{"compound": "reaction Ru(cymene)(chd)* + O* → Ru(cyclo[C(C(CH3)2)CHCHC(CH3)CHCH])(chd)* + OH* on Ru(10-11)", "system": "chd: 1,3-cyclohexadiene, cymene: p-cymene", "method": "harmonic transition-state theory on optB88-vdW//rev-vdW-DF2", "remark": "the same calculation in rev-vdW-DF2 missed its lab check on barriers", "log10 of the forward reaction rate per site in s⁻¹ at unit coverages and 200 °C": -1.8, "log10 of the forward reaction rate per site in s⁻¹ at unit coverages and 300 °C": 0.7, "log10 of the forward reaction rate per site in s⁻¹ at unit coverages and 400 °C": 2.5, "log10 of the backward rate constant in site⁻¹ s⁻¹ at 300 °C and unit coverages": -19.2}